Simulation summary

Crystal & Case & Method & Remark & Result \\
\hline
atomic I adsorbed on Al/Ni-terminated NiAl(110) & - & r2SCAN+rVV10//rev-vdW-DF2 & the same calculation in rev-vdW-DF2 missed its lab check & adsorption energy (negative if bound) -2.90 eV; formation energy (against HI(g) and H2(g)) -1.81 eV \\
bare W(110) surface & reaction Ru(tmm)(CO)3 → Ru(CO)3* + tmm* (Ru(tmm)(CO)3 = tricarbonyl(trimethylenemethane)ruthenium), 1.13 nm² periodic slab model & optB88-vdW//r2SCAN+rVV10 & r2SCAN+rVV10 missed its lab check on barriers; a higher saddle may lie on the way; the adsorbed molecule has a nearly broken bond & activation barrier (from the adsorbed state) 0.91 eV \\
Pt_Ti in a-Ti$_{42}$C$_{17}$N$_{41}$ & mean value over the sites sampled & RPBE on r2SCAN geometries & not checked against measurements; a learned potential made the glass; some hops don't start from their lowest state; sites were chosen for an easy hop of the host's atom & barrier to hop into a neighbouring Ti vacancy 0.83 eV \\
gas-phase dissociation SiMe2F(NHSiMe3) → SiMe2F + NHSiMe3 & - & PBE0-D3(BJ)//ωB97X-D3(BJ) & not checked against measurements & bond dissociation energy at 0 K 4.95 eV \\
the reaction 3 Rh(acac)(CO)2(g) + 8 SiH3Cl(g) → Rh3Si4(s) + 3 CH3CCH(g) + 4 SiCl2(g) + 3 CH2CO(g) + 6 CO(g) + 21/2 H2(g) + 3 H2O(g) & acac: acetylacetonate & rev-vdW-DF2 & this method missed its lab check, putting depositions too far uphill & electronic reaction energy 13.01 eV; reaction free energy with each gas at 1 bar (200 °C) -0.64 eV; reaction free energy with each gas at 1 bar (300 °C) -3.21 eV; reaction free energy with each gas at 1 bar (400 °C) -5.77 eV \\
gas-phase reaction C2H6 → C2H5 + H & - & PBE0-D3(BJ) & not checked against measurements & reaction enthalpy at 298 K 406.8 kJ/mol; reaction entropy at 298 K and 1 bar 143 J/(mol K) \\
SiI(CH$_3$)$_3$ adsorbate on Cu(111) & - & rev-vdW-DF2 & this method missed its lab check & adsorption energy (negative if bound) -0.67 eV; formation energy (against CH4(g), SiH4(g), HI(g) and H2(g)) -0.88 eV \\
gaseous SiCl3(OMe) & name: trichloro(methoxy)silane & ωB97M-V//ωB97X-D3(BJ) & - & change in the cation's energy on relaxing from the neutral's geometry -0.69 eV \\
Rh single atom + V_Se(top) + V_Se(bottom), nearest pair, in free-standing 1T-HfSe$_2$ monolayer & activated state for permeation through the membrane & r2SCAN+rVV10 & the spin state depends on the k-mesh & Hirshfeld moment of Rh 0.50 μB; net spin moment 3 μB \\
appearance of F⁺ from gaseous C$_2$H$_5$F under electron impact (co-products: C$_2$H$_5$ + 2 e⁻) & parent molecule: fluoroethane & CCSD(T)//ωB97X-D3(BJ) & - & thermochemical threshold energy at 0 K 22.12 eV \\
inward N diffusion at Mo(110) & θ_N = 10.7 nm⁻² (6 atoms/cell), least-bound atom, IS: lowest subsurface minimum at depth ≤ 2.15 Å, FS: lowest minimum at depth 2.15–4.3 Å, rest of the adlayer still adsorbed & r2SCAN+rVV10 + harmonic transition-state theory on rescaled rev-vdW-DF2 geometries and vibrations & not checked against measurements & log10 of the rate constant in s⁻¹ (200 °C) -7.3; log10 of the rate constant in s⁻¹ (300 °C) -3.8; log10 of the rate constant in s⁻¹ (400 °C) -1.3 \\
H-covered Si(001)-2×1, strained by +1.5% in its plane & reaction Si3H8(g) + H* → SiH3* + Si2H6(g) (exchange with a surface group; the molecule's Si atom gives one of its own H atoms to the leaving group, and takes the surface's) at a surface Si atom, 2.44 nm² cell & ωB97M-V//r2SCAN+rVV10 with a CCSD(T) cluster correction & not checked against measurements; the saddle covers only part of the step & activation barrier (from the adsorbed state) 2.12 eV; transition-state energy (relative to the separated reactants) 1.52 eV; reverse barrier (from the adsorbed products) 2.15 eV; overall barrier (largest rise from any state to a later one, desorption included) 2.12 eV \\